{"compound": "In2 S1 Te1", "system": "Se-for-S substitution (Se_S) in a sheet, 1 of 9 replaced", "method": "DFT-LDA", "remark": "doubtful", "ionisation energy [eV]": 5.7}
{"compound": "SnHgSe2", "space_group": "R3m", "system": "sheet, 1 layer", "method": "DFT-LDA", "remark": "doubtful", "ionisation energy [eV]": 5.0}
{"compound": "Bi4 Sb2 Se1 Te8", "space_group": "Cm", "system": "2D sheet, 1L nanosheet", "method": "DFT-LDA", "remark": "doubtful", "ionisation energy [eV]": 5.3}
{"compound": "O6 Ti2 V1", "space_group": "Pnnm", "system": "(100) facet, 9.3 Å slab", "method": "HSE12s", "remark": "doubtful: this k-mesh is coarse for a metal", "ionisation energy [eV]": 6.9}
{"compound": "ScSeCl", "space_group": "Pmmn", "system": "sheet, 1 layer", "method": "DFT (r2SCAN)", "ionisation energy [eV]": 6.3}
{"compound": "Cu2 Hf1 S3", "space_group": "P21/m", "system": "(010) facet, 3.6 Å slab", "method": "optB88-vdW", "ionisation energy [eV]": 5.6}
{"compound": "Si1 Sn1", "space_group": "Pnnm", "system": "(010) facet, 12.7 Å thick hydrogen-passivated film", "method": "HSEsol", "ionisation energy [eV]": 4.8}
{"compound": "Bi2 Pb2 S5", "space_group": "P-3m1", "system": "2D sheet, 1L nanosheet", "method": "DFT-LDA", "ionisation energy [eV]": 6.3}
{"compound": "As1 Ga1 In4 P4", "space_group": "Imm2", "system": "(010) facet, 6.2 Å slab", "method": "hybrid DFT (HSE06)", "ionisation energy [eV]": 5.4}
{"compound": "F6 Li1 P1", "space_group": "Fm-3m", "system": "(110) facet, 12.9 Å slab", "method": "DFT (r2SCAN)", "ionisation energy [eV]": 9.7}
{"compound": "Cd1 Mg1 Te4 Zn2", "space_group": "P3m1", "system": "(11-20) facet, 4.4 Å slab", "method": "HISS", "ionisation energy [eV]": 6.5}
{"compound": "F4 Zr1", "space_group": "P21/c", "system": "(001) facet, 7.7 Å slab", "method": "WC", "ionisation energy [eV]": 9.8}
{"compound": "BiCoO3", "space_group": "Pnma", "system": "(100) surface, 10.9 Å film", "method": "HSE12+SOC", "ionisation energy [eV]": 6.0}
{"compound": "Pb1 Se1 Sn4 Te4", "space_group": "I4/mmm", "system": "(100) facet, 8.8 Å slab", "method": "hybrid DFT (HSE06)", "ionisation energy [eV]": 4.7}
{"compound": "Hf3 S4 Se2", "system": "vanadium-for-Hf substitution in a sheet, 1 of 12 replaced", "method": "DFT (r2SCAN)", "ionisation energy [eV]": 6.3}
{"compound": "double perovskite LiLa2SbO6", "system": "(010) facet, 5.7 Å slab", "method": "DFT (PBEsol)", "ionisation energy [eV]": 5.5}
{"compound": "Cd2 Hg1 Te3", "space_group": "Pmn21", "system": "(100) facet, 9.2 Å slab", "method": "hybrid DFT (HSE06)", "ionisation energy [eV]": 5.6}
{"compound": "Al2 Mg2 S3 Te2", "space_group": "P-3m1", "system": "2D sheet, 1L nanosheet", "method": "r²SCAN+rVV10", "ionisation energy [eV]": 5.6}
{"compound": "Hg2 Se1 Te3 Zn2", "space_group": "P3m1", "system": "(11-20) facet, 6.6 Å slab", "method": "DFT (r2SCAN)", "ionisation energy [eV]": 5.6}
{"compound": "O2 Sr1", "space_group": "Immm", "system": "(100) facet, 14.7 Å slab", "method": "DFT (PBEsol)", "ionisation energy [eV]": 3.3}
{"compound": "Bi1 Cs1 Ga1 H1", "space_group": "P3m1", "system": "(11-20) facet, 6.8 Å slab", "method": "DFT (r2SCAN)", "ionisation energy [eV]": 3.7}
{"compound": "As1 Ca1", "space_group": "P-62m", "system": "(10-10) facet, 4.5 Å slab", "method": "hybrid DFT (HSE06)", "remark": "doubtful: this k-mesh is coarse for a metal", "ionisation energy [eV]": 3.1}
{"compound": "Nb3AsP2", "space_group": "Fdd2", "system": "(100) surface, 3.6 Å film", "method": "DFT (PBEsol)", "ionisation energy [eV]": 4.5}
{"compound": "Cd2 S3 Zn1", "space_group": "P63mc", "system": "(10-10) facet, 10.4 Å slab", "method": "hybrid DFT (HSE06)", "ionisation energy [eV]": 6.5}